{"formula": "rhombohedral Hg1 O3 Pb1", "sg": "R32", "case": "(0001)-plane biaxial strain: +1%", "xc": "r²SCAN", "energy difference ΔE with respect to the unstrained lattice [meV/atom]": 1.950, "mean biaxial stress (tension positive) [GPa]": 2.310}
{"formula": "ErHfC4", "sg": "Pmmm", "case": "+1.5% biaxial strain in the (010) plane, other dimensions held", "xc": "PET-OMat-S (machine-learned potential)", "energy difference ΔE with respect to the unstrained lattice [meV/atom]": 7.295, "mean biaxial stress (tension positive) [GPa]": 7.250}
{"formula": "tetragonal ordered PbZr0.5Ti0.5O3", "sg": "I4/m", "case": "(001)-plane biaxial strain: -1.5%", "xc": "MACE-MPA-0 (machine-learned potential)", "energy difference ΔE with respect to the unstrained lattice [meV/atom]": 4.945, "mean biaxial stress (tension positive) [GPa]": -3.959}
{"formula": "monoclinic Hf1 N6 Zr5", "sg": "C2/m", "case": "ε_[010] = +1%, uniaxial", "xc": "CHGNet 0.3.0 (machine-learned potential)", "energy difference ΔE with respect to the unstrained lattice [meV/atom]": 0.504, "uniaxial normal stress (compression negative) [GPa]": 1.302}
{"formula": "δ′-dititanium nitride", "case": "(100)-plane biaxial strain: +1%", "xc": "PET-MAD-S 1.6 (machine-learned potential)", "energy difference ΔE with respect to the unstrained lattice [meV/atom]": 2.781, "mean biaxial stress (tension positive) [GPa]": 3.542}
{"formula": "trigonal ordered In0.5Ga0.5As", "sg": "P3m1", "case": "+1.5% (11-20) biaxial strain, out-of-plane dimension fixed", "xc": "PET-OMat-S+D3(BJ) (machine-learned potential)", "energy difference ΔE with respect to the unstrained lattice [meV/atom]": 5.083, "mean biaxial stress (tension positive) [GPa]": 1.980}
{"formula": "Si2GeSn", "sg": "P3m1", "case": "+3% uniaxial strain along [11-20], other dimensions held", "xc": "GFN1-xTB (tight binding)", "energy difference ΔE with respect to the unstrained lattice [meV/atom]": 7.083, "uniaxial normal stress (compression negative) [GPa]": 2.983}
{"formula": "monoclinic Ge2 Ni1 Pt1", "sg": "P2_1/m", "case": "(001)-plane biaxial strain: -0.75%", "xc": "MACE-MPA-0 (machine-learned potential)", "energy difference ΔE with respect to the unstrained lattice [meV/atom]": 0.874, "mean biaxial stress (tension positive) [GPa]": -1.193}